With RPBE molecular dynamics, we obtain for one impact of a neutral 25 eV Kr atom on Mo(110), with half a layer of O in threefold hollows (2×1) (incident along the normal, on a line that passes 0.97 Å from Mo 0.1 Å below the top and 1.70 Å from Mo at the top, slab at 0 K) (remark: not checked against measurements; one trajectory, not a mean) a Kr kinetic energy after reflection of 3.21 eV and an E_f/E_i of the scattered Kr of 12.8 %. Calculations on one impact of a neutral 25 eV Kr atom on pristine ruthenium (0001) surface (incidence along the surface normal, lateral distance 0.77 Å to an Ru atom at the top and 1.30 Å to an Ru atom 2.0 Å below the top, slab temperature 0 K) with r2SCAN molecular dynamics (remark: one trajectory, not a mean) yield a Kr kinetic energy after reflection of 4.98 eV, an E_f/E_i of the scattered Kr of 19.9 %, an angle of emergence of the backscattered Kr from the normal of 24 deg and a scattering angle of reflected Kr relative to the incident direction of 156 deg.